First-principles data

With ωB97X-D3(BJ), we obtain for the transition state of the gas-phase oxidative addition RuCl2(CO)2 + H2O → RuH(OH)Cl2(CO)2 (singlet path) a O-H distance (breaking bond) of 1.58 Å, a O-H Mayer bond order (breaking bond) of 0.23, a Ru-O distance (forming bond) of 1.97 Å, a Ru-O Mayer bond order (forming bond) of 0.76, a Ru-H distance (forming bond) of 1.58 Å and a Ru-H Mayer bond order (forming bond) of 0.67.